Computed values

We ran rev-vdW-DF2 on gaseous Nd(C12H22NO2)3 (C12H22NO2 has SMILES CCC(C=C([O-])C(C)(C)C)=NCCOC) (from the crystal with space group P-1, Z = 2 per primitive cell) and found that its harmonic frequency of the softest vibrational mode is 21 cm^-1.